Computed values

Within hybrid DFT (HSE06), V_O+2H near the interface of a-HfO2 on a-SiO2 (model 2) (0.3 Å into the amorphous HfO2 from interface 1) (remark: one site in one model; includes a wider rearrangement of the stack; its depth differs with its charge; this method missed its lab check) is found to have a defect level (+2/0) above EV of a-HfO2 of 3.27 eV.